MACE-MPA-0 (machine-learned potential) gives ScZrCu2 (P4mm) a single-crystal elastic constant C44 of 58.36 GPa, a Poisson's ratio (Hill) of 0.308, a polycrystalline P-wave velocity of 4.821 km s⁻¹, a polycrystalline transverse sound velocity of 2.538 km s⁻¹ and a Debye temperature (elastic) of 326.1 K.